Calculated properties

Q: What does DFT-r2SCAN give for antimony at the manganese position in MnSe (R-3m) (sublattice concentration 1/14) (remark: doubtful: it includes the strain energy of another functional's geometry)?
A: The substitutional energy is 3.20 eV.

Q: What does PBEsol+D3 give for Ga<sub>5</sub>AlPN<sub>5</sub> (Cm) (remark: doubtful)?
A: The electronic density of states near the Fermi level (within about 0.4 eV) is 0.016 states/eV per atom.

Task: estimate the DFT-PBE result for ordered Mg<sub>0.5</sub>Zn<sub>0.5</sub>SiO<sub>3</sub> (R3).
Answer: volume per atom 9.1 Å3/atom

Q: What does DFT-PBEsol give for the (11-20) surface plane of ordered In<sub>0.75</sub>Ga<sub>0.25</sub>N (R3m) (slab thickness = 3.4 Å)?
A: The ionization energy is 5.56 eV.

Experimentally, the (110) surface of GaAs (F-43m) has a surface energy of 0.86 J/m² (zinc-blende, (110) face).
Q: What does DFT-r2SCAN give for the (110) surface plane of zincblende GaAs (slab thickness = 16.1 Å)?
A: The γ<sub>surf</sub> is 0.72 J/m^2.

Q: What does DFT-r2SCAN give for the (10-10) surface plane of hexagonal Laves phase TaCr<sub>2</sub> (slab thickness = 4.2 Å) (remark: doubtful: it includes the strain energy of another functional's geometry)?
A: The γ<sub>surf</sub> is 3.50 J/m^2.

Task: estimate the DFT-PBE result for the (11-20) surface plane of ordered In<sub>0.8</sub>Ga<sub>0.2</sub>As<sub>0.4</sub>Sb<sub>0.6</sub> (R3m) (slab thickness = 4.4 Å).
Answer: calculated energy band gap 1.33 eV

Task: estimate the DFT-PBE result for a neutral silicon antisite on the cobalt site in CaF2-type CoSi<sub>2</sub> (in the silicon-rich limit, using a cell of 24 atoms).
Answer: formation energy E<sub>f</sub> 0.86 eV

Q: What does optB86b-vdW give for a neutral missing ruthenium atom in FeSi-type RuSi (in the silicon-rich limit, using a cell of 32 atoms) (remark: doubtful: it includes the strain energy of another functional's geometry)?
A: The formation energy E<sub>f</sub> is 0.16 eV.

Task: estimate the rev-vdW-DF2 result for a neutral tungsten antisite on the titanium site in WTiSe<sub>2</sub>Te<sub>2</sub> (P-6m2) (24-atom host supercell).
Answer: mean radial displacement of the defect's first coordination shell (positive outward) -0.016 angstrom and maximum change in position of a host atom 0.083 angstrom

Q: What does DFT-PBE give for the (100) surface plane of orthorhombic MgSiN<sub>2</sub> (slab thickness = 10.6 Å)?
A: The ⟨d<sub>NN</sub>⟩ is 1.790 angstrom, the distance between the top and bottom atomic planes of the slab is 9.055 angstrom and the minimum atomic pair distance r<sub>min</sub> is 1.650 angstrom.

Q: What does DFT (LDA) give for CuPt-ordered Ga<sub>0.5</sub>Al<sub>0.5</sub>As (R3m)?
A: The calculated largest gap near E<sub>F</sub> is 0.730 eV and the calculated gap between the highest occupied and lowest unoccupied levels is 0.730 eV.

Task: estimate the DFT-PBEsol result for Ag<sub>3</sub>Au (P-3m1).
Answer: electronic density of states near the Fermi level (within about 0.4 eV) 0.265 states/eV per atom, highest Gamma-point phonon wavenumber of the calculated cell 190.5 cm⁻¹ and mixing energy relative to Au and Ag in the P63/mmc structure -20.56 meV atom⁻¹

Task: estimate the SCAN result for the (11-20) surface of Zn5Se4Te (R3m) (8.0 Å film).
Answer: EA 3.41 eV

Task: estimate the DFT-PBE result for monoclinic SnGeSc₂Te₅ (Cm).
Answer: electron effective mass 0.67 m_e

Task: estimate the r²SCAN+D3(BJ) result for a neutral missing phosphorus atom in chalcopyrite MgGeP<sub>2</sub> (32-atom host supercell).
Answer: net spin magnetic moment per cell 0.998 μB and highest spin magnetic moment among all atomic sites 0.126 μB